Computed values

compound	system	functional	remark	RMS deviation of per-atom initial-state Ga 2p shifts from their mean [eV]
amorphous Al$_2$O$_3$/amorphous InGaZn$_4$O$_7$ heterostructure	mean line of the regular Ga atoms inside the amorphous InGaZn4O7 in a stack	PBEsol on HSE06 geometries	one small model of the interface	0.23
non-crystalline SiO$_2$ on the (010) plane of beta-phase Ga$_2$O$_3$	mean line of the regular Ga atoms inside the β-Ga2O3 in a stack	PBEsol on HSE06 geometries	one small model of the interface	0.16